crystal; space group; theory; result
triclinic Al2Ca2MgO12Si3; P-1; r²SCAN; "main component V_zz of the EFG tensor at Mg -0.25 ×10²¹ V/m²; Mg-site field-gradient asymmetry parameter 0.25; magnitude of the Mg quadrupole coupling constant 1.19 MHz; maximum magnesium nuclear quadrupole resonance (NQR) frequency 0.354 MHz"
tetragonal Pd3Ti4W; P4/mmm; r²SCAN; "main component V_zz of the EFG tensor at W 32.0 ×10²¹ V/m²; W-site field-gradient asymmetry parameter 0.00"
hexagonal CuLuSi; P63/mmc; r²SCAN; "main component V_zz of the EFG tensor at Lu -3.37 ×10²¹ V/m²; Lu-site field-gradient asymmetry parameter 0.00; magnitude of the Lu quadrupole coupling constant 284 MHz; maximum lutetium nuclear quadrupole resonance (NQR) frequency 61.0 MHz; main component V_zz of the EFG tensor at Cu 6.46 ×10²¹ V/m²; Cu-site field-gradient asymmetry parameter 0.00"
Na4NiF6; R-3c; r2SCAN+U; "main component V_zz of the EFG tensor at Ni 0.104 ×10²¹ V/m²; Ni-site field-gradient asymmetry parameter 0.00; magnitude of the Ni quadrupole coupling constant 0.408 MHz; maximum nickel nuclear quadrupole resonance (NQR) frequency 0.204 MHz; main component V_zz of the EFG tensor at F 4.92 ×10²¹ V/m²; F-site field-gradient asymmetry parameter 0.21"
monoclinic CsH6LiZn2; C2/c; r²SCAN; "main component V_zz of the EFG tensor at Cs -3.36 ×10²¹ V/m²; Cs-site field-gradient asymmetry parameter 0.70; magnitude of the Cs quadrupole coupling constant 0.279 MHz; maximum cesium nuclear quadrupole resonance (NQR) frequency 0.057 MHz; main component V_zz of the EFG tensor at Li -0.099 ×10²¹ V/m²; Li-site field-gradient asymmetry parameter 0.64"
cubic Mn2S4Zn; Fd-3m; r²SCAN; "main component V_zz of the EFG tensor at Zn 0.00 ×10²¹ V/m²; main component V_zz of the EFG tensor at Mn 0.14 ×10²¹ V/m²; Mn-site field-gradient asymmetry parameter 0.00; magnitude of the Mn quadrupole coupling constant 1.11 MHz; maximum manganese nuclear quadrupole resonance (NQR) frequency 0.333 MHz; main component V_zz of the EFG tensor at S 1.73 ×10²¹ V/m²"
Sr2Rh3; Cmce; r²SCAN; "main component V_zz of the EFG tensor at Sr -4.55 ×10²¹ V/m²; Sr-site field-gradient asymmetry parameter 0.84; magnitude of the Sr quadrupole coupling constant 33.5 MHz; maximum strontium nuclear quadrupole resonance (NQR) frequency 5.26 MHz"
Ca3PBr3; I4132; r2SCAN+rVV10; "main component V_zz of the EFG tensor at Br 6.05 ×10²¹ V/m²; Br-site field-gradient asymmetry parameter 0.01; magnitude of the Br quadrupole coupling constant 45.2 MHz; maximum bromine nuclear quadrupole resonance (NQR) frequency 22.6 MHz"
monoclinic AsCu2F6; C2/c; r2SCAN+U+rVV10; "main component V_zz of the EFG tensor at Cu -9.08 ×10²¹ V/m²; Cu-site field-gradient asymmetry parameter 0.03; magnitude of the Cu quadrupole coupling constant 48.3 MHz; maximum copper nuclear quadrupole resonance (NQR) frequency 24.2 MHz; main component V_zz of the EFG tensor at As -25.6 ×10²¹ V/m²; As-site field-gradient asymmetry parameter 0.14"
Y2In3SnTe6; C2/m; r2SCAN+rVV10; "main component V_zz of the EFG tensor at Y 0.65 ×10²¹ V/m²; Y-site field-gradient asymmetry parameter 0.70; main component V_zz of the EFG tensor at Sn 2.69 ×10²¹ V/m²; Sn-site field-gradient asymmetry parameter 0.56"
triclinic C7H7N3OS; P-1; r2SCAN+rVV10; "main component V_zz of the EFG tensor at O -12.8 ×10²¹ V/m²; O-site field-gradient asymmetry parameter 0.69; magnitude of the O quadrupole coupling constant 7.93 MHz; maximum oxygen nuclear quadrupole resonance (NQR) frequency 2.21 MHz; main component V_zz of the EFG tensor at S 15.7 ×10²¹ V/m²; S-site field-gradient asymmetry parameter 0.60"
orthorhombic CoTe2Ti; Cmce; r2SCAN+rVV10; "main component V_zz of the EFG tensor at Co 5.51 ×10²¹ V/m²; Co-site field-gradient asymmetry parameter 0.05; magnitude of the Co quadrupole coupling constant 55.9 MHz; maximum cobalt nuclear quadrupole resonance (NQR) frequency 12.0 MHz; main component V_zz of the EFG tensor at Ti 4.61 ×10²¹ V/m²; Ti-site field-gradient asymmetry parameter 0.10"
orthorhombic FeO14P4Sb; Pna21; r2SCAN+U; "main component V_zz of the EFG tensor at Fe -2.96 ×10²¹ V/m²; Fe-site field-gradient asymmetry parameter 0.89; main component V_zz of the EFG tensor at Sb 3.35 ×10²¹ V/m²; Sb-site field-gradient asymmetry parameter 0.30; magnitude of the Sb quadrupole coupling constant 44.0 MHz; maximum antimony nuclear quadrupole resonance (NQR) frequency 13.0 MHz"
AgGaTeSe; I212121; r2SCAN+rVV10; "main component V_zz of the EFG tensor at Ag 3.72 ×10²¹ V/m²; Ag-site field-gradient asymmetry parameter 0.50; main component V_zz of the EFG tensor at Ga -0.50 ×10²¹ V/m²; Ga-site field-gradient asymmetry parameter 0.48; magnitude of the Ga quadrupole coupling constant 2.08 MHz; maximum gallium nuclear quadrupole resonance (NQR) frequency 1.08 MHz"
YBi2O4Cl; P4/mmm; r²SCAN; "main component V_zz of the EFG tensor at Y -2.38 ×10²¹ V/m²; Y-site field-gradient asymmetry parameter 0.00; main component V_zz of the EFG tensor at Bi -25.7 ×10²¹ V/m²; Bi-site field-gradient asymmetry parameter 0.00; magnitude of the Bi quadrupole coupling constant 262 MHz; maximum bismuth nuclear quadrupole resonance (NQR) frequency 43.7 MHz"
monoclinic Na3Np2S6Y; C2/m; r²SCAN; "main component V_zz of the EFG tensor at Y 1.47 ×10²¹ V/m²; Y-site field-gradient asymmetry parameter 0.11"